r²SCAN gives C on O's site next to C on O's site in monoclinic HfO2 (P21/c) (charge -2, on the O site with 4 Hf at 2.14 to 2.25 Å and the O site with 3 Hf at 2.04 to 2.14 Å, atom: C with 1 C at 1.55 Å and 4 Hf at 2.10 to 2.72 Å, part of the defect) a ground-state Bader charge of C of -1.35 e. r²SCAN predicts that C_O–C_O in ordered Hf0.5Zr0.5O2 (Pc) (polar orthorhombic phase, Hf and Zr in alternate (001) planes, charge +2, on the O site with 2 Hf at 2.04 to 2.13 Å and 1 Zr at 2.17 Å and the O site with 2 Hf at 2.04 to 2.14 Å and 1 Zr at 2.17 Å, atom: C with 1 C at 1.25 Å, 2 Hf at 2.29 to 2.45 Å and 1 Zr at 2.42 Å, part of the defect) (remark: leaves out electrons in basins with no nucleus) has a ground-state Bader charge of C of -0.30 e. r²SCAN on r²SCAN+rVV10 geometries predicts that a C atom (bonded to 2 H, C and S) of intact adsorbed EtSH on p(2×1)-O/Mo(110) (0.5 ML, threefold hollow) (coverage 0.89 per nm²) (remark: at best metastable, as a reacted form is lower) has a ground-state Bader charge of C of -0.10 e, a q_Bader(C) with the core hole (hole charge included) of -1.08 e and a screening electrons gained by the adsorbate with the core hole (Bader count, which overstates charge transfer) of 0.64. r²SCAN on r²SCAN+rVV10 geometries predicts that a C atom (bonded to 2 H, C and S) of intact adsorbed EtSH on clean (110) surface of InP (coverage 0.68 per nm²) has a ground-state Bader charge of C of -0.08 e, a q_Bader(C) with the core hole (hole charge included) of -1.09 e and a screening electrons gained by the adsorbate with the core hole (Bader count, which overstates charge transfer) of 0.23. r²SCAN on r²SCAN+rVV10 geometries gives a C atom (in C6H15InN; bonded to 3 H and In) of reacted (3-dimethylaminopropyl)dimethylindium (split into C6H15InN (on O) and CH3 (on In)) on bare, unpassivated amorphous InGaZnO4 (coverage 0.86 per nm²) (remark: one small patch, and a learned potential made the glass; other products may be lower) a ground-state Bader charge of C of -0.39 e, a q_Bader(C) with the core hole (hole charge included) of -1.20 e and a screening electrons gained by the adsorbate with the core hole (Bader count, which overstates charge transfer) of 0.10. r²SCAN on r²SCAN+rVV10 geometries predicts that a C atom (in C16H36MgN4; bonded to 3 H and C; C-C 1.52 Å; one of 8 alike) of reacted bis(N,N'-diisopropylacetamidinato)magnesium (turned into C16H36MgN4 (with H2 from the slab, on O)) on SiO2(101) (α-cristobalite, single SiOH: 4.9 nm⁻²) (coverage 0.61 per nm²) (remark: other products may be lower) has a ground-state Bader charge of C of 0.06 e, a q_Bader(C) with the core hole (hole charge included) of -1.11 e, a screening electrons gained by the adsorbate with the core hole (Bader count, which overstates charge transfer) of 0.06 and a range of initial-state C 1s core-level shifts among like atoms (max − min) of 0.61 eV. r²SCAN on r²SCAN+rVV10 geometries predicts that a C atom (in C4H12NSi; bonded to 2 H, N and C; one of 2 alike) of the adsorbed product of the step O-H* + SiH2(NEt2)2 → O-SiH2(NEt2)* + HNEt2 on OH-terminated m-ZrO2(-111) (4.5 bridging OH nm⁻²) (coverage 0.75 per nm²) (remark: the product may have lower forms) has a ground-state Bader charge of C of 0.37 e, a q_Bader(C) with the core hole (hole charge included) of -0.76 e and a screening electrons gained by the adsorbate with the core hole (Bader count, which overstates charge transfer) of 0.12. r²SCAN on r²SCAN+rVV10 geometries gives a C atom (bonded to 3 H and C; one of 3 alike) of gaseous (tert-butyl)tris(dimethylamido)tin (Sn(tBu)(NMe2)3) (isolated molecule) a ground-state Bader charge of C of 0.06 e, a q_Bader(C) with the core hole (hole charge included) of -1.07 e and a range of initial-state C 1s core-level shifts among like atoms (max − min) of 0.09 eV. r²SCAN predicts that B_i in 4H-SiC (P63mc) (4H polytype, charge +1, atom: C with 1 B at 1.74 Å and 4 Si at 1.93 to 1.97 Å, 1.7 Å from the defect) has a ground-state Bader charge of C of -2.77 e and a change in C Bader charge relative to the perfect crystal of -0.04 e. r²SCAN on r²SCAN+rVV10 geometries predicts that a C atom (bonded to H, 2 C and Ru; C-C 1.42 to 1.43 Å, C-Ru 2.13 Å; one of 2 alike) of gaseous (benzene)(1,3-cyclohexadiene)ruthenium (Ru(C6H6)(chd)) (isolated molecule) has a ground-state Bader charge of C of -0.19 e and a q_Bader(C) with the core hole (hole charge included) of -1.23 e. r²SCAN on r²SCAN+rVV10 geometries predicts that a C atom (bonded to 3 H and C) of intact adsorbed BuNH2 on Ru(0001)-(2×2) with 0.25 ML of O in hcp sites (coverage 0.99 per nm²) (remark: the hole is probably overscreened in this small cell) has a q_Bader(C) with the core hole (hole charge included) of -1.11 e and a screening electrons gained by the adsorbate with the core hole (Bader count, which overstates charge transfer) of 0.25. r²SCAN on r²SCAN+rVV10 geometries predicts that a C atom (in C5MoO5; bonded to O and Mo, and to Pt of the surface; one of 3 alike) of the adsorbed product of the step Mo(CO)6 → Mo(CO)5* + CO* on uncovered (111) face of platinum (coverage 0.94 per nm²) (remark: the program warned about the relaxation's electronic state; the product may have lower forms) has a ground-state Bader charge of C of 0.84 e, a q_Bader(C) with the core hole (hole charge included) of 0.20 e, a screening electrons gained by the adsorbate with the core hole (Bader count, which overstates charge transfer) of 0.99 and a range of initial-state C 1s core-level shifts among like atoms (max − min) of 0.18 eV. r²SCAN on r²SCAN+rVV10 geometries gives a C atom (bonded to H, 2 C and Co; one of 4 alike) of intact adsorbed CoCp(CO)2 on Si(100)-p(2×2) (clean, buckled dimers) (coverage 0.85 per nm²) (remark: partly dissociated, with a bond stretched by over 18%) a ground-state Bader charge of C of -0.04 e and a range of initial-state C 1s core-level shifts among like atoms (max − min) of 0.22 eV. r²SCAN on r²SCAN+rVV10 geometries gives a C atom (bonded to 2 H, N and C; one of 2 alike) of intact adsorbed HNEt2 on clean (110) surface of NiAl (coverage 1.08 per nm²) a ground-state Bader charge of C of 0.29 e. r²SCAN predicts that C_i in AlTi (P4/mmm) (most stable site, C next to 2 Al and 4 Ti) (remark: run without spin, though r2SCAN would give the crystal moments) has a Bader charge on C of -2.64 e and a QTAIM atomic basin volume of C of 15.0 Å3. r²SCAN on r²SCAN+rVV10 geometries predicts that a C atom (bonded to H, C and S; one of 2 alike) of intact adsorbed thiophene on bare Cu(111) (coverage 1.14 per nm²) has a ground-state Bader charge of C of -0.38 e, a q_Bader(C) with the core hole (hole charge included) of -1.30 e and a screening electrons gained by the adsorbate with the core hole (Bader count, which overstates charge transfer) of 0.77. r²SCAN on r²SCAN+rVV10 geometries gives a C atom (bonded to 3 H and Al; one of 2 alike) of intact adsorbed AlMe2Cl on amorphous Si3N4 (NH2: 4.3 nm⁻², NH: 4.3 nm⁻²) (coverage 0.86 per nm²) (remark: one small patch, and a learned potential made the glass; the surface is metastable, as it has a lower form) a ground-state Bader charge of C of -0.69 e, a q_Bader(C) with the core hole (hole charge included) of -1.35 e, a screening electrons gained by the adsorbate with the core hole (Bader count, which overstates charge transfer) of 0.08 and a range of initial-state C 1s core-level shifts among like atoms (max − min) of 0.13 eV. r²SCAN on r²SCAN+rVV10 geometries gives a C atom (bonded to 3 H and Si) of gaseous diethoxy(methyl)silane (SiHMe(OEt)2) (isolated molecule) a ground-state Bader charge of C of -0.77 e and a q_Bader(C) with the core hole (hole charge included) of -1.41 e. r²SCAN on r²SCAN+rVV10 geometries predicts that a C atom (bonded to H, O and 2 C; one of 4 alike) of intact adsorbed Hf(OiPr)4 on hydroxylated α-Al2O3(0001) (15.3 bridging OH/nm²) (coverage 0.73 per nm²) has a ground-state Bader charge of C of 0.53 e, a q_Bader(C) with the core hole (hole charge included) of -0.56 e, a screening electrons gained by the adsorbate with the core hole (Bader count, which overstates charge transfer) of 0.09 and a range of initial-state C 1s core-level shifts among like atoms (max − min) of 0.29 eV. r²SCAN on r²SCAN+rVV10 geometries predicts that a C atom (in C9H24HfN3; bonded to 2 H, N and C; one of 3 alike) of the adsorbed product of the step N-H* + Hf(NEtMe)4 → N-Hf(NEtMe)3* + HNEtMe on AlN(10-10), with one NH2 on each top Al and one H on each top N (coverage 1.08 per nm²) (remark: the product may have lower forms) has a ground-state Bader charge of C of 0.41 e, a q_Bader(C) with the core hole (hole charge included) of -0.73 e, a screening electrons gained by the adsorbate with the core hole (Bader count, which overstates charge transfer) of 0.12 and a range of initial-state C 1s core-level shifts among like atoms (max − min) of 0.08 eV. r²SCAN on r²SCAN+rVV10 geometries predicts that a C atom (bonded to H and 2 C) of intact adsorbed acetylacetone (enol) on clean (110) surface of GaAs (coverage 0.74 per nm²) (remark: less sure, as electrons probably drifted into a level that the hole pulls down) has a q_Bader(C) with the core hole (hole charge included) of -1.25 e and a screening electrons gained by the adsorbate with the core hole (Bader count, which overstates charge transfer) of 0.28. r²SCAN on r²SCAN+rVV10 geometries gives a C atom (bonded to 3 H and Pt; one of 3 alike) of gaseous trimethyl(methylcyclopentadienyl)platinum (Pt(MeCp)Me3) (isolated molecule) a ground-state Bader charge of C of -0.02 e, a q_Bader(C) with the core hole (hole charge included) of -1.03 e and a range of initial-state C 1s core-level shifts among like atoms (max − min) of 0.06 eV. r²SCAN on r²SCAN+rVV10 geometries predicts that a C atom (in C9H24HfN3; bonded to 3 H and C; one of 3 alike) of the adsorbed product of the step O-H* + Hf(NEtMe)4 → O-Hf(NEtMe)3* + HNEtMe on Ge(100)-(2×1) with one OH and one H coadsorbed on each dimer in a non-alternating arrangement along the row (coverage 0.78 per nm²) (remark: the product may have lower forms) has a ground-state Bader charge of C of -0.06 e, a q_Bader(C) with the core hole (hole charge included) of -1.08 e, a screening electrons gained by the adsorbate with the core hole (Bader count, which overstates charge transfer) of 0.11 and a range of initial-state C 1s core-level shifts among like atoms (max − min) of 0.47 eV. r²SCAN on r²SCAN+rVV10 geometries predicts that a C atom (in C10H10Hf; bonded to H, 2 C and Hf, and to W of the surface) of reacted HfCp2Me2 (split into C10H10Hf (on W) and 2 × CH3 (on W)) on bare W(110) (coverage 0.88 per nm²) (remark: other products may be lower) has a ground-state Bader charge of C of -0.28 e, a q_Bader(C) with the core hole (hole charge included) of -1.30 e and a screening electrons gained by the adsorbate with the core hole (Bader count, which overstates charge transfer) of 0.81.